Simulation summary

Task: estimate the HSE06-D3(BJ)//r2SCAN+rVV10 with a ωB97M-V cluster correction result for the reaction N-H* + SiBr4 → N-SiBr3* + HBr (first ligand exchange) on β-Si3N4(0001) with 6.0 NH2 and 6.0 NH per nm² (1.50 nm² cell) (remark: not checked against measurements).
Answer: E(pre-reaction complex) − E(surface) − E(gas-phase reactant) -0.56 eV, ΔE from infinitely separated reactants to infinitely separated products -0.55 eV and reaction energy from isolated reactants to adsorbed products (before desorption) -0.50 eV

Q: What does DFT (PBEsol) give for the band of the skeletal bend at CH bonded to two C and Ir (mixed with the skeletal bend at Ir bonded to two C and 9 Ir; bend of CH bonded to two C and Ir; the highest in wavenumber of 4 such; 2 modes per cell) at the reacting site after the step RuCp2 → Ru(C5H5)* + C5H5* on Ir(111), with a quarter layer of O in fcc hollows (2×2) (1.0 nm² cell) (remark: such values missed their lab check in r2SCAN+rVV10; the product may have lower forms)?
A: The intensity-weighted harmonic frequency ΣI_iω_i/ΣI_i is 754 cm⁻¹.

Q: What does r2SCAN meta-GGA give for polar orthorhombic (Pca21) HfO2 with Lu on 6.25% of the cation sites and compensating vacancies on 1.56% of the O sites ((111) film at -2% biaxial strain, one quasi-random Hf30Lu2O63 cell) (remark: not checked against measurements)?
A: The calculated bandgap (counting any defect levels) is 3.9 eV.

Task: estimate the HSE06 on r2SCAN+rVV10 geometries result for Ti-doped 2H-WS₂ (P63/mmc) with 4.17% of W sites substituted (7.7×10²⁰ cm⁻³) (layered bulk, neutral dopants in a periodic supercell, undoped r2SCAN+rVV10 lattice parameters, without SOC) (remark: not checked against measurements; one dopant per cell can't show mixed charge states).
Answer: host-band free-carrier density normalised to the dopant density 0.00

Q: What does HSE06 on r2SCAN+rVV10 geometries give for the tetragonal polymorph of HfO₂ (P42/nmc) with 3.12% of its cation sites taken by Ca and 3.12% by W (σ = 0, single SQS configuration, Hf₃₀CaWO₆₄) (remark: the same calculation in r2SCAN+rVV10 missed its lab check)?
A: The relative energy with respect to the ferroelectric Pca2_1 phase is 50.0 meV per formula unit.

Task: estimate the rev-vdW-DF2//r2SCAN+rVV10 result for the reaction O-BH2* + H2O → O-BH(OH)* + H2 (co-reactant's ligand exchange; following O-H* + BH3 → O-BH2* + H2; the grafted B is bonded to one O of the surface) on α-cristobalite SiO₂(101) surface with 4.9 single silanol groups/nm² (in-plane supercell area of 1.63 nm²) (remark: not checked against measurements).
Answer: E(pre-reaction complex) − E(surface) − E(gas-phase reactant) -0.86 eV, ΔE from infinitely separated reactants to infinitely separated products -1.36 eV, E(separated products) − E(separated reactants) at the best site found -1.54 eV, reaction energy from isolated reactants to adsorbed products (before desorption) -1.41 eV and gaseous product desorption energy 0.05 eV

Q: What does r2SCAN+rVV10 give for a 5-layer stack of H-MoTe2 in AbA CaC AbA BcB CaC stacking (sites lettered from the bottom, anions in capitals) (remark: not checked against measurements)?
A: The V_5 − V_4 (mean electrostatic potential at each layer's atoms, layers numbered from the bottom) is -57.9 mV and the number of electrons transferred per unit area from layer 4 to layer 5 above it is 1.64 ×10¹² cm⁻².

Q: What does r2SCAN+rVV10 give for a rearranged form of bare monoclinic ZrO2(001), after adsorbing 5.6 HF per nm² (1.07 nm² cell) (remark: a rebuilt layer, which a real surface needn't reach)?
A: The mean net atomic charge (Bader) of added H with 1 O neighbours is 0.63 e and the average H–O distance for added H with 1 bonded O neighbours is 0.976 Å.

Q: What does HSE06 hybrid DFT give for substitutional Zn on the Al site next to substitutional Y on the Al site in alpha-Al₂O₃ (lowest-energy configuration for each charge state) (remark: not checked against measurements)?
A: The variation in defect formation energy with Fermi level at the top of the valence band, charge state -1, isotropic volume change of -1.5% is 474 meV, the variation in defect formation energy with Fermi level at the top of the valence band, charge state -1, isotropic volume change of +1.5% is -466 meV, the formation energy at -2% (001) biaxial strain relative to the unstrained crystal, charge state -1, Fermi level at the valence band maximum is 1076 meV, the formation energy at +2% (001) biaxial strain relative to the unstrained crystal, charge state -1, Fermi level at the valence band maximum is -1260 meV, the ΔE_form (-1% strain, uniaxial stress ∥ [100], q = -1, EF at VBM, most stable orientation) is 162 meV and the ΔE_form (+1% strain, uniaxial stress ∥ [100], q = -1, EF at VBM, most stable orientation) is -246 meV.

Q: What does DFT-LDA give for Hf₀.₅Zr₀.₅O₂:Al,Ti (antipolar Pbca, Al = 6.25% of cations, Ti = 3.12% of cations, compensating V_O = 1.56% of O sites) (σ = 0, single SQS configuration, Zr₁₅Hf₁₄Al₂TiO₆₃) (remark: not checked against measurements)?
A: The min(apc, bpc, cpc) is 4.947 Å, the bpc (apc ≤ bpc ≤ cpc) is 4.983 Å and the long-axis lattice parameter of the pseudocubic cell is 5.161 Å.

Q: What does HSE06 hybrid DFT give for substitutional vanadium on the Si site next to substitutional As on the Si site in 4H-SiC (4H polytype, charge +1, spin 1/2, on the hexagonal site of Si and the quasi-cubic site of Si, about Cs symmetry, nucleus: V with 4 C at 1.94 to 2.02 Å, part of the defect and with the most spin)?
A: The site spin magnetisation (Voronoi-cell integration) is 1.012 electrons, the s-orbital spin population in the atom's PAW sphere is 0.009 electrons and the d contribution to the site's PAW-sphere spin magnetisation is 0.985 electrons.

Task: estimate the RPBE ΔSCF on r2SCAN+rVV10 geometries result for an N atom (in C6H14N; bonded to 2 C, and to Al of the surface) of the adsorbed product of the step SiH3(NiPr2) → SiH3* + NiPr2* on bare Al(111) (coverage 0.91 per nm²) (remark: its lab check passed, but had no case like this; the product may have lower forms).
Answer: N 1s core-level binding energy (CLBE, Fermi-level reference, aligned to one measured peak) 397.07 eV